Simulation summary

monoclinic HfO2, Co_i center, net spin 0 μB at charge -1 and 1 μB at charge -2 by DD-r2SCAN (remark: one charge is never the lowest (negative U); the carrier changes its orbital on the way; one vibration describes it poorly; from an extrapolated curve; such barriers missed their lab check, and real ones can be far lower) -> classical electron capture barrier at charge -1 from the configuration coordinate diagram 0.19 eV, Marcus electron-capture barrier, q = -1 0.18 eV